Simulation summary

half-Heusler NiScSb (space group F-43m), mobile holes (h⁺) by r²SCAN + spin-orbit coupling (remark: The undoped crystal's own electrons and holes change the coefficient by 10 μV/K or more up to 10¹⁹ per cm³ at 600 K and up to 10²⁰ at 900 K, and the second set's often at heavier doping and lower temperature too. Those values hang on the gap, and on giving electrons and holes the same relaxation time. HSE06 gives these bands a gap of 0.35 eV) => maximum PF/τ at 300 K 11 ×10¹⁰ W/(m K² s), maximum PF/τ at 600 K 31 ×10¹⁰ W/(m K² s), maximum PF/τ at 900 K 55 ×10¹⁰ W/(m K² s)
DyCo(CN)6·4H2O (space group Cmcm) by r²SCAN+rVV10 => r.m.s. amplitude of vibration of carbon parallel to the a axis at 298 K 0.116 angstrom, b-axis RMS displacement of C at 298 K 0.119 angstrom, square root of the c-axis mean-square displacement (MSD) of C at 298 K 0.111 angstrom, r.m.s. amplitude of vibration of oxygen parallel to the a axis at 298 K 0.162 angstrom, b-axis RMS displacement of O at 298 K 0.182 angstrom, square root of the c-axis mean-square displacement (MSD) of O at 298 K 0.144 angstrom